DFT results

We ran DD-PBE0 on HSE06 geometries on the V(O)-N(O) associate in o-hafnium(IV) oxide (Pca21) (charge 0, spin 1/2, on the O site with 3 Hf at a mean 2.10 Å and the O site with 4 Hf at a mean 2.18 Å, about C1 symmetry, nucleus: Hf with 6 O at 2.10 to 2.21 Å, with the most spin) (remark: hardly checked against measurements for such a metal; the electron may be partly the host's own; the orbital term is left out, and may be large; the isotropic part lacks core polarization) and found that its isotropic component of the ¹⁷⁷Hf hyperfine tensor is 238 MHz and its ¹⁷⁷Hf anisotropic hyperfine parameter b (A∥ = a + 2b) is 15.1 MHz.